Simulation summary

InGaZnO4 (R3m) with Mn on 11.1% of the Ga sites (1.4×10²¹ cm⁻³), crystal with Ga and Zn in separate layers, periodic array of neutral dopants, at the undoped r2SCAN lattice, no spin-orbit coupling by TASK on r²SCAN geometries (remark: not checked against measurements) → mean energy of the majority-spin Mn d level in the valence band (above the valence band edge) -0.090 eV, bottom of the majority-spin Mn d level in the valence band (above the valence band edge) -0.20 eV, top of the majority-spin Mn d level in the valence band (above the valence band edge) 0.00 eV, filling of the majority-spin Mn d level in the valence band 100 %, share on Mn of the majority-spin Mn d level in the valence band 34 %
ZnO:Mn (P63mc, [Mn] = 2.6×10²¹ cm⁻³, 6.25% of Zn sites), periodically doped with neutral impurities, r2SCAN cell parameters from before doping, excluding SOC by HSE06 on r²SCAN geometries (remark: not checked against measurements; the valence band edge is ill-defined) → mean energy of the majority-spin Mn d level in the valence band (above the valence band edge) -0.27 eV, bottom of the majority-spin Mn d level in the valence band (above the valence band edge) -0.35 eV, top of the majority-spin Mn d level in the valence band (above the valence band edge) -0.17 eV, filling of the majority-spin Mn d level in the valence band 100 %, share on Mn of the majority-spin Mn d level in the valence band 47 %